Computed values

compound, system, functional, remark, oxygen-17 quadrupolar coupling C_Q [MHz], electric field gradient asymmetry parameter
amorphous InGaZnO4, "O atom (bonded to 1 In, 1 Ga and 2 Zn; 2.49 Å from the defect) at an O vacancy holding one H (charge -1; as H on metal; the missing O was bonded to 2 In and 2 Zn; nearest metals Zn at 1.6 Å, Zn at 2.2 Å, In at 2.3 Å, In at 2.6 Å and Zn at 3.1 Å)", r²SCAN, "such values missed their lab check; a learned potential made the glass; it may ionize in a larger cell; metals trap two of the electrons, and in HSE06 such forms are almost never as stable as charge +1; includes a lasting rearrangement of the glass", 1.43, 0.82